DFT results

Q: What does transition-state theory on rev-vdW-DF2//r²SCAN+rVV10 give for dimethylbis(methylcyclopentadienyl)hafnium adsorbed on a full inhibitor layer of bis(dimethylamino)dimethylsilane (bound by SiMe2(NMe2)2 + H* → SiC4H12N* + C2H7N; 2.1 per nm²) on amorphous SiO2 with 4.1 OH/nm² (cell footprint 1.45 nm²) (remark: not checked against measurements; one patch of a glass that a learned potential made; the slab has a lower form; with estimated vibrations)?
A: The Arrhenius activation energy of molecular desorption at 250 °C is 0.71 eV, the log10(k_des/s⁻¹) for molecular desorption at 150 °C is 9.9, the log10(k_des/s⁻¹) for molecular desorption at 250 °C is 11.5 and the log10(k_des/s⁻¹) for molecular desorption at 350 °C is 12.6.